Calculated properties

HSE06 run on Ba4Zr3O10 in I4/mmm finished: calculated least direct gap = 4.89 eV
HSE06 run on Ca(SeH)I in P63mc finished: calculated least direct gap = 4.77 eV
HSE06 run on V2SiO5 in P-1 finished: calculated least direct gap = 3.01 eV
HSE06 run on Bi2FeGaO6 in R3 finished: calculated least direct gap = 3.48 eV